HSE06 hybrid DFT predicts that a Zn atom (bonded to 2 O at 1.91 to 1.93 Å and 1 N at 1.92 Å; bonded to the added N; 1.0 Å into the amorphous InGaZnO4 from the interface) at an O vacancy with 2 N in place of 2 O beside it (charge 0; 2.6 Å into the amorphous InGaZnO4 from the interface) in a stack of amorphous InGaZnO4 capped with amorphous SiO2 (model no. 2) (remark: one small model of the interface; includes a wider rearrangement of the stack; atoms move off their sites) has a ground-state Zn partial charge from intrinsic atomic orbitals of 1.49 e.